First-principles data

r²SCAN+rVV10 gives CuKRbBr4 (P2_1/m) a distance between the nearest copper and bromine atoms of 2.35 angstrom, a distance between the nearest potassium and bromine atoms of 3.23 angstrom and a distance between the nearest rubidium and bromine atoms of 3.42 angstrom. r²SCAN+U predicts that AmPuAl2O6 (I-42m) has an Al 3p contribution to N(E_F) in states per eV per Al atom of 0.00, a Pu 6d contribution to N(E_F) in states per eV per Pu atom of 0.011, a Pu 5f contribution to N(E_F) in states per eV per Pu atom of 0.39, an Am 6d contribution to N(E_F) in states per eV per Am atom of 0.022, an Am 5f contribution to N(E_F) in states per eV per Am atom of 1.19 and an O 2p contribution to N(E_F) in states per eV per O atom of 0.028. r²SCAN predicts that NiSc2Si2 (C2/m) has a volume dependence of the magnetic moment, ∂ln m/∂ln V of 0.25 and an incompressibility K of 124 GPa. r²SCAN gives SnRh3La2 (R-3m) a Bader volume averaged over La sites of 20.8 Å³, a Bader volume averaged over Rh sites of 20.7 Å³ and a Bader volume averaged over Sn sites of 19.1 Å³. r²SCAN gives Y2MnNpO8 (C2/m) an atomic volume of 13.9 A^3/atom. r²SCAN predicts that FrLaSe2O8 (P-3) has an E(VB) − E(VB−1) of 0.00 eV. r²SCAN predicts that AlFe8Ti3 (R3m) has an atomic volume of 13.1 A^3/atom. r²SCAN gives Ag3PtY4 (Pmm2) an elastic constant C44 of 26.2 GPa, an elastic constant C55 of 1.6 GPa and an elastic constant C66 of 37.0 GPa. HSE gives C8H10O8P2U (P21/c) a calculated minimum vertical gap between the valence and conduction bands of 3.04 eV, a calculated band gap including spin-orbit coupling of 2.91 eV and a calculated direct gap E_g,dir with spin-orbit coupling included of 2.91 eV. r²SCAN gives orthorhombic yttrium tungstate a mean Bader charge on yttrium atoms of 2.37 e, a mean Bader charge on tungsten atoms of 3.00 e and a mean Bader charge on oxygen atoms of -1.14 e. r²SCAN predicts that the 119Sn Mössbauer spectrum of SnNi2S3 (P-3m1) has a Sn isomer shift relative to CaSnO3 or SnO2 of 3.10 mm/s, a tin quadrupole splitting Δ of 0.98 mm/s, a principal EFG component V_zz at the Sn site of -11.8 ×10²¹ V/m² and a quadrupole asymmetry parameter for tin of 0.04. r²SCAN+rVV10 gives KBr2F (P4/mmm) a CBM effective mass of 0.43 m_0. r²SCAN predicts that Ir3Zr5 (P6_3/mcm) has a Zr 4d contribution to N(E_F) in states per eV per Zr atom of 0.94 and an Ir 5d contribution to N(E_F) in states per eV per Ir atom of 0.23. r²SCAN+rVV10 gives InCe3Tl4S8 (R-3m) a Ce-projected spin moment magnitude from a calculation with spin-orbit coupling of 0.93 μ_B and a net spin magnetic moment including spin–orbit interaction of 0.97 μB per formula unit. HSE predicts that CaCsAsO4 (P2_1/m) has a calculated band-gap energy of 5.77 eV. r²SCAN gives Fe5Ta (F-43m) a principal EFG component V_zz at the Ta site of 0.00 ×10²¹ V/m².